DFT results

Formula & Symmetry & Method & Result & experiment \\
\hline
tetragonal tin(IV) fluoride (SnF$_4$) & I4$_1$/amd, #141 & r2SCAN & shear modulus of elasticity 44.0 GPa; Young's modulus 112 GPa; Poisson ratio 0.27; ρ$_{calc}$ 5.48 g/cm³; B 66.6 GPa; elastic anisotropy index Aᵁ 2.2 & SnF4 (tetragonal, I4/mmm): density = 4.78 g/cm³ \\
rhombohedral YBi$_2$FeO$_6$ & R3, #146 & r2SCAN+U & closest Fe–O contact distance 2.00 angstrom; closest Y–O contact distance 2.18 angstrom; closest Bi–O contact distance 2.23 angstrom & - \\
monoclinic RbTlFe$_2$Cl$_8$ & C2/m, #12 & r2SCAN+U+rVV10 & effective mass of holes at an angle of 10° to [101] 3.4 m0; effective mass of holes in the b direction 7.1 m0; effective mass of holes at an angle of 7° to [10$\bar{1}$] 14 m0 & - \\
tetragonal Mg$_2$ZnIn & I4/mmm, #139 & r2SCAN & ε$_1$ at 633 nm -22; Im(ε) at 633 nm 29 & - \\
MnTiO4 & P21/c & HSE06 & calculated bandgap 2.39 eV & - \\
BaZnTe2O7 & Ama2 & r2SCAN & average Ba Bader charge 1.68 e; average Zn Bader charge 1.39 e; average Te Bader charge 2.86 e; average O Bader charge -1.26 e & - \\
tetragonal Cs$_2$RbHg$_2$F$_7$ & I4/mmm, #139 & r2SCAN & cesium 5p occupation number per atom 5.9; DOS-weighted average of E − E$_{VBM}$ over occupied Cs 5p states -6.52 eV; rubidium 4p occupation number per atom 6.0; DOS-weighted average of E − E$_{VBM}$ over occupied Rb 4p states -8.79 eV; mercury 5d occupation number per atom 9.9; DOS-weighted average of E − E$_{VBM}$ over occupied Hg 5d states -4.33 eV & - \\
Ti3SeBr4Cl3 & P3 & r2SCAN+U+rVV10 & calculated smallest direct band-gap energy E$_g$,dir 1.52 eV & - \\